DFT results

SrMg2IrGa in P4/mmm by r2SCAN meta-GGA -> shear modulus 25.7 GPa, E-modulus 67.8 GPa, Poisson's ratio ν 0.32, crystallographic density Dx 5.45 g/cm^3, bulk modulus −V(∂P/∂V) 62.7 GPa, universal anisotropy index A^U 12
Cs4PbU3S12 in Im-3m by r2SCAN+rVV10 -> principal component of the electric field gradient at the cesium site 2.48 ×10²¹ V/m², quadrupole asymmetry parameter for cesium 0.00, abs(CQ) for Cs 0.206 MHz, frequency of the uppermost Cs NQR line 0.044 MHz, principal component of the electric field gradient at the lead site 0.00 ×10²¹ V/m²